Computed values

At the LDA level, zinc-blende ZnS [F-43m] (-1.5% biaxial strain in the (001) plane) (remark: doubtful) shows a mean in-plane stress σ∥ (positive = tensile) of -1.705 GPa.
According to PBEsol, BGaPSb [P3m1] (+4.5% biaxial strain in the (0001) plane) (remark: doubtful) has a mean in-plane stress σ∥ (positive = tensile) of 8.623 GPa.
According to PBEsol, ordered Ga0.5Al0.5P [P-4m2] (+2.4% biaxial strain in the (110) plane) (remark: doubtful) has a mean in-plane stress σ∥ (positive = tensile) of 2.951 GPa.
According to PBEsol, cubic zinc telluride (+0.5% biaxial strain in the (001) plane) (remark: doubtful) has a mean in-plane stress σ∥ (positive = tensile) of 0.216 GPa.